- YAuAl [Pnma, orthorhombic], geometry optimized at the r²SCAN level, axis convention b < a < c: LAK ⟨v_F⟩ 5.00 ×10⁵ m/s
- otherwise adsorbate-free Si(001)(2×1), band of the Si-Cl stretch of Cl bonded to Si (mixed with the motion of the slab's own bonds; one mode per cell) at the reacting site before the step Cl* + H* → HCl(g) (at the two atoms of one dimer (Si-Cl and Ge-H)), computational cell 2.4 nm² in area: rev-vdW-DF2 average length of the bonds undergoing the stretching vibration 2.097 Å
- SiO2 (amorphous), one N2 molecule, at the bottleneck of one simulation cell, within a ring of 8 Si and 8 O, centered 2.04 Å from the nearest atom of the unperturbed glass, shortest contact N···O 2.59 Å: transition-state theory on r²SCAN+rVV10 (remark: not checked against measurements; a learned potential made the glass; uncertain by an order of magnitude or more) log10 P at 25 °C for that cell (dilute-gas permeability P in mol/(m·s·Pa)) -31.7, log10 P at 200 °C for that cell (dilute-gas permeability P in mol/(m·s·Pa)) -25.6, log10 P at 400 °C for that cell (dilute-gas permeability P in mol/(m·s·Pa)) -22.4, log10 P at 900 °C for that cell (dilute-gas permeability P in mol/(m·s·Pa)) -19.1
- an N vacancy near the interface of Si4O5N2 on Si(001), 3.0 Å into the amorphous Si4O5N2 from interface 2, at a site bonded to 3 Si: hybrid DFT (HSE06) (remark: one site in one model; the defect moves or rebonds away from this site) net magnetic moment (spin only) in charge state -1 0.00 Bohr magnetons, shortest distance between Si atoms on opposite sides of the vacancy, charge state -1 2.96 Å
- gas-phase dissociation nPr⁻ → C2H5 + CH2⁻, parent molecule: propyl radical: ωB97M-V//ωB97X-D3(BJ) (remark: not checked against measurements; the ion is at best metastable) 0 K dissociation energy 3.47 eV
- one absorbed water molecule (undissociated or split into a hydroxyl pair) in an amorphous oxide with cation ratio In:Ga:Zn = 3:2:1, at a site beside a void where it rests at charge 0 as two hydroxyls, with O bonded to Ga at 1.92 Å, In at 2.19 Å, In at 2.40 Å, and O bonded to In at 2.07 Å, In at 2.13 Å, Fermi level at the conduction band minimum, against water vapour: hybrid DFT (HSE06) (remark: a learned potential made the glass; not checked against measurements, and a related check on crystals missed; without dispersion; one site in one model) formation energy of the defect in the 0 charge state -1.18 eV
- Cr3Si-type Mo3Al: DFT (PBEsol) (remark: not checked against measurements) λ_ep 0.291, transport EPC constant λ_tr 0.298, Allen-Dynes logarithmic average phonon frequency 24.8 meV
- layered hexagonal (held flat) ZnO with Mg on 16.7% of the cation sites, clamped to the wurtzite phase's (0001) plane at 0% biaxial strain, one quasi-random Zn40Mg8O48 cell: r²SCAN+rVV10 (remark: not checked against measurements) energy relative to the wurtzite film 225.6 meV per formula unit
- clean C54-TiSi2(001), reaction Ru(tmm)(CO)3 → Ru(tmm)(CO)2* + CO* (Ru(tmm)(CO)3 = tricarbonyl(trimethylenemethane)ruthenium) at a full inhibitor layer of butanethiol (bound by BuSH → C4H9S* + H*; 5.1 per nm²), 1.57 nm² surface unit cell, gas-phase pressure of 10 Pa: transition-state theory on rev-vdW-DF2//r²SCAN+rVV10 (remark: not checked against measurements; a surface atom is drawn up, over an unknown barrier; from a constrained structure, not a true saddle; other bonds change too; the slab has a lower form; with estimated vibrations) log10 of the rate constant from the adsorbed state in s⁻¹ at 250 °C -26.3
- ZB InP, point defect Fe_In, charge state 0, 5 unpaired spins: r²SCAN + T-matrix and Boltzmann transport (remark: this method missed its lab check; leaves out scattering by the defect's spin or reorientation) defect density required to reduce the lattice thermal conductivity by 10% at 300 K 1e+19 cm^-3, defect density required to reduce the lattice thermal conductivity by 50% at 300 K 1.4e+20 cm^-3
- Ru [P6_3/mmc, hexagonal], W on Ru's site at the top of the slip by 1/3[-12-10] on (10-10): RPBE on r²SCAN geometries (remark: not checked against measurements; the reference site may not be converged) segregation energy at the site closest to the fault plane (negative = bound) -0.197 eV
- MgO [Fm-3m, cubic], point defect Zr_Mg, 1E20 defects/cc, defect charge +2, free-carrier scattering off: PBEsol (partly with r²SCAN force constants) + T-matrix and Boltzmann transport (remark: the same calculation in r2SCAN missed its lab check on dopants that give free carriers; the defect's scattering is probably a little low) mean phonon scattering rate at 2 THz due solely to defect-induced IFC changes 0.086 ns⁻¹, mean phonon scattering rate at 3 THz due solely to defect-induced IFC changes 0.61 ns⁻¹, mean phonon scattering rate at 4 THz due solely to defect-induced IFC changes 2.0 ns⁻¹, mean phonon scattering rate at 6 THz due solely to defect-induced IFC changes 13 ns⁻¹, mean phonon scattering rate at 8 THz due solely to defect-induced IFC changes 98 ns⁻¹, mean phonon scattering rate at 12 THz due solely to defect-induced IFC changes 200 ns⁻¹